First-principles data

| crystal | space group | case | functional | remark | result |
|---|---|---|---|---|---|
| Si2CGe | No. 156 | (11-20) slab, 3.4 Å thick | GGA-PBEsol | - | ionization energy 4.90 eV |
| CuPt-ordered AlGaAs2 | No. 160 | (11-20) slab, 4.0 Å thick | LDA | - | electron affinity 3.74 eV |
| ScSbSe2Te | No. 160 | 2D sheet, 1L nanosheet | rev-vdW-DF2 | doubtful | electron affinity 5.02 eV |
| W3V2 | No. 12 | (110) slab, 8.2 Å thick | GGA-PBEsol | - | surface energy 3.57 J/m² |